First-principles data

rev-vdW-DF2 predicts that an ordered monolayer of the alkyne C12H5F17 (R-C≡CH → RCC* + ½ H2, R = 1H,1H,2H,2H-perfluorodecyl) on Ni(111) (clean surface) (2.4 molecules per nm², 1 per cell) (remark: not checked against measurements; uncertain by about 0.2 μB) has a m_spin(coated FM slab) − m_spin(uncoated FM slab) of -1.4 μB per molecule.